Formula  Space group  System  Theory  Remark  Result
CdTe3  C2/c  temperature: 600, bands: hse06, carriers: holes, doping: 19  AMSET without the carriers' screening of phonons (r²SCAN's bands fitted to HSE06's, with spin-orbit coupling)  -  p-type Seebeck coefficient S (10¹⁹ cm⁻³, 600 K, AMSET) 318 uV/K; (S²σ)_max for hole doping (AMSET, T = 600 K) 14.9 μW/(cm K²); p-type PF_max (AMSET, best axis, 600 K) 16.2 μW/(cm K²); p-type power factor anisotropy at 600 K (AMSET, best-axis peak over worst-axis value at the same doping) 1.2; maximum p-type thermoelectric figure of merit at 600 K (assumed κ_L) 0.66
KCo2P2 (potassium cobalt phosphide)  I4/mmm  spin-orbit: if heavy  r²SCAN  -  lowest principal value of ρ_e-ph at 300 K from r2SCAN with any correction for spin-orbit interaction 12.13 micro-ohm cm; r2SCAN electrical resistivity anisotropy ratio (max/min, including any SOC correction) 18.74; Ziman resistivity ρ_e-ph at T = 77 K (r²SCAN plus SOC correction, if any) 1.79 micro-ohm cm; phonon-limited TCR at 300 K (r2SCAN, including any SOC correction) 0.401 % per K; Drude momentum relaxation time of electrons at 300 K in r2SCAN, with any spin-orbit coupling correction included 25.0 fs; plasma energy ħω_p calculated with r2SCAN, including any SOC shift 3.32 eV
LiNbWO6 (lithium niobium tungsten oxide)  R3  -  r²SCANh  -  total (electronic + ionic) dielectric constant 18
CuSbTe2  Pnma  -  r²SCAN+rVV10  -  density 6.40 g/cc; E_compound − E_competing phases 22 meV/atom; cohesive energy (E_coh) 3.07 eV atom⁻¹
Sc4ZrAu5 intermetallic  P4/m  (132) facet  r²SCAN  -  workfunction 3.5 eV
BiSbSeS3  C2/m  -  r²SCAN+rVV10  -  average volume per atom 25 Å^3/atom
Cu2ZnSiTeSe3  Cm  -  r²SCAN  -  lattice contribution to the thermal conductivity at 300 K, maximized over direction (Boltzmann equation, r2SCAN functional) 5.51 W/(m·K)
TiNb2Al  Ama2  -  r²SCAN  the magnetic order is undecided  maximum on-site magnetic moment 0.22 Bohr magnetons; J_s 0.08 T; absolute spin polarisation at the Fermi level 1 %; E(lowest non-FM order) − E(FM) 0.0 meV per magnetic atom
ordered Mg0.5Hg0.125Zn0.375Te  P-4  wavelength: 355, thickness: 2000, diameter: 80, bias: 5, gap: HSE06, bands: semilocal  a photodiode's simulation (drift-diffusion, with HSE06's gap and AMSET on r²SCAN's bands)  -  photodetector bandwidth 7.38 GHz; quantum efficiency η at λ = 355 nm 100 %; bandwidth × quantum efficiency 7.38 GHz; saturation photocurrent per unit area 419.8 A/cm²
ZnSnO2 (zinc tin oxide)  Cmc21  -  HSE06 with spin-orbit coupling where it matters, over all directions  -  electron effective mass m* 0.47 m0
Pr4TmPb3Ge  Cmc21  -  r²SCAN  -  modulus of elasticity in shear 21 GPa; elastic modulus (E) 55 GPa
RuOs  Pmma  spin-orbit: if heavy  Eliashberg theory (on r²SCAN's linear response, with PBEsol's spin-orbit correction)  -  T_c (iso. Eliashberg, r2SCAN, incl. any SOC correction) 0.4 K; anisotropic Migdal–Eliashberg critical temperature T_c (r²SCAN, SOC-corrected where applicable) 0.5 K; EPC constant λ 0.40; electron-phonon-coupling-weighted log-average phonon energy 22.0 meV; Sommerfeld constant from r2SCAN with any spin-orbit coupling correction included 3.94 mJ/(mol K²); defect-free London length λ_L calculated with r2SCAN, including the spin-orbit correction if any 32 nm